Formula & Symmetry & Case & Theory & Remark & Result \\
\hline
Mo(110)-(2×1) with 0.5 ML of O in threefold hollow sites & - & C atom (in C3H8N; bonded to 2 H, N and C) of reacted Hf(NEtMe)4 (split into C9H24HfN3 (on Mo and O) and C3H8N (on Mo)), adsorption density 0.55 nm⁻² & r2SCAN ΔSCF on r2SCAN+rVV10 geometries & not checked against measurements; other products may be lower & core-level C 1s binding-energy shift (relative to C bonded to 2 H, N and C in gaseous Hf(NEtMe)4, after adding the adsorbate-free surface's work function) -0.55 eV; initial-state part of the C 1s shift (relative to C bonded to 2 H, N and C in gaseous Hf(NEtMe)4, after adding the adsorbate-free surface's work function) 1.64 eV; final-state (screening) part of the C 1s shift (relative to C bonded to 2 H, N and C in gaseous Hf(NEtMe)4, after adding the adsorbate-free surface's work function) -2.19 eV \\
amorphous In-Ga-Zn oxide (In:Ga:Zn = 3:2:1) & - & O atom (neighbours Ga at 1.83 Å (which has 4 O), In at 2.07 Å (5 O), In at 2.17 Å (6 O)), defect-free, quenched sample 1, 1 eV broadening, energy scale calibrated to ZnO's measured peak & r2SCAN with half a core hole & not checked against measurements; a learned potential made the glass & O K-edge XAS peak cross-section (1st of 3 peaks) 1.17 Mb; X-ray absorption cross-section σ at the 2nd of 3 O K-edge peaks 0.88 Mb; O K-edge XANES intensity at the top of peak 3 of 3 (as a cross section) 0.65 Mb \\
GaN(0001) with three Cl for every four top Ga atoms & - & top Ga atom (originally bonded to 3 N and 2 Cl) carrying 2 CH3COO (the surface has 2 Cl fewer), 1.05 nm² slab cell & r2SCAN+rVV10 & a state may be metastable; the polar slab has an unscreened field & Bader charge q of the gallium atom 1.85 e; total Bader charge of the ligands -1.31 e; outward displacement Δz of the gallium atom 2.99 angstrom; minimum Ga-surface bond length 2.21 angstrom; number of bonds anchoring the gallium atom to the surface that remain 1 \\
HfZrO$_{4}$ & Pc & yttrium–hydrogen complex ($\mathrm{Y_{Zr}}$–$\mathrm{H_{i}}$), M$_{tot}$ = 1 μ_B at q = -1, M$_{tot}$ = 0 μ_B at q = -2, metastable state at q = -2 & HISS & one charge is never the lowest (negative U); the host also self-traps holes; such values missed their lab check & classical (Franck-Condon) emission energy for radiative hole capture at charge -2 1.13 eV \\
gas-phase silylation Cu(iPr-amd) + SiH2Cl2 → Cu(SiHCl2) + HiPr-amd & - & HiPr-amd: N,N'-diisopropylacetamidine, iPr-amd: N,N'-diisopropylacetamidinate & ωB97M-V//ωB97X-D3(BJ) & not checked against measurements & Δ$_{r}$H(298 K) -11.3 kJ mol⁻¹; reaction Gibbs free energy (T = 100 °C, p = 1 bar) -20.4 kJ mol⁻¹; reaction Gibbs free energy (T = 200 °C, p = 1 bar) -23.0 kJ mol⁻¹; reaction Gibbs free energy (T = 300 °C, p = 1 bar) -25.6 kJ mol⁻¹; reaction Gibbs free energy (T = 400 °C, p = 1 bar) -28.2 kJ mol⁻¹ \\
near-interfacial O-DB (backed by 2 Hf, H added) in the amorphous HfO$_{2}$/1L-MoS$_{2}$ stack & - & 1.2 angstroms inside the HfO$_{2}$ (amorphous) from interface 1 & HSE06+D3(BJ) & one site in one model; a lower structure may be missing; not checked against measurements & ΔE$_{pass}$ vs. H$_{2}$ molecules, Fermi level at the monolayer MoS$_{2}$ midgap (exothermic < 0) -2.25 eV \\
Si2N2O & Cmc21 & Al on Si's site next to Al on Si's site, in its lowest form at each charge & DFT-r2SCAN & not checked against measurements & relaxation volume ΔV$_{rel}$ of the 0 charge state 13.8 Å^3 \\
interstitially incorporated Ga in amorphous Pd$_{80}$Si$_{20}$ & - & inserted into the largest voids, then relaxed, average over sites & DFT-r2SCAN & a learned potential made the glass & atoms-in-molecules (AIM) charge on Ga at the saddle of the easiest diffusion jump 0.69 e; V$_{B}$(Ga) at the TS of the lowest-E$_{a}$ hop 11.2 Å^3; magnetic moment of Ga at the easiest hop's saddle 0 Bohr magnetons; minimum Ga–neighbour separation at the saddle point of the most facile hop 2.39 angstrom \\
alpha-quartz SiO$_{2}$ & - & fluorine–tin complex ($\mathrm{F_{O}}$–$\mathrm{Sn_{Si}}$), M$_{tot}$ = 1 μ_B at q = 0, M$_{tot}$ = 0 μ_B at q = -1, metastable state at q = -1 & DFT-HSE06 & it has rearranged away from the named sites & mass-weighted structural difference ΔQ = (Σ m$_{i}$ ΔR_i²)^½ between charge states 0 and -1 5.85 amu^½ Å; maximum atomic displacement between charge states 0 and -1 0.54 angstrom \\
anatase TiO2 & I41/amd & vanadium (V, which isn't a vacancy) on Ti's site, charge +2, spin 1/2, about C1 symmetry, nucleus: Ti with 6 O at 1.84 to 2.07 Å, 2.07 Å from the atom with the most spin & DD-PBE0 on HSE06 geometries & hardly checked against measurements for such a metal; a lower, rearranged state exists & isotropic hyperfine parameter a for ⁴⁷Ti 2.87 MHz; dipolar hyperfine constant T for ⁴⁷Ti (A∥ = a$_{iso}$ + 2T) -0.18 MHz \\
thermal ALD of Al3Ti on Al-terminated Al3Ti(110) from Ti(CH3)Cl3, then AlH3(N(CH3)3) & - & doses: 10 Pa for 2 s then 100 Pa for 10 s, with 5 s purges & a mean-field microkinetic model on optB88-vdW//rev-vdW-DF2 (worse than guessing on published processes) & this model missed its lab check; growth from the precursor alone may be false; the model has no sink for the precursor's carbon, so any that stays limits growth; saturation is unsure, as dense layers rebuild the surface; the cycles deposit an excess of the co-reactant's metal, off the film's composition, with solid AlN favoured; the co-reactant alone keeps depositing its own metal; not yet steady & net per-cycle Al growth at 300 °C 15000 atoms/nm²; net per-cycle Ti growth at 300 °C 2.9 atoms/nm² \\
monolayer of MoS2, then modified (added H: 1.4 per nm²) & - & recoil ejection of H from the surface, kick along the outward normal to the H atom, which has 1 H-S bond to the surface and is outermost, 1.40 nm² cell at 0 K & DFT-r2SCAN & not checked against measurements & energy to remove a neutral H atom to infinity without relaxation 1.14 eV \\